Task: estimate the ωB97M-V/SMD//B3LYP-D4 result for the 2nd TS of W-O scission in WO3 wet etching (etchant H3PO4, water solvent, cluster model WO2(OH)-OWO2OH) (3 further explicit waters, etchant at 1 mol/L, a path on which the metal first binds the new group; at this point: W-O breaks).
Answer: intrinsic atomic orbital charge on the central W 2.10 e and intrinsic atomic orbital charge on the leaving O -0.73 e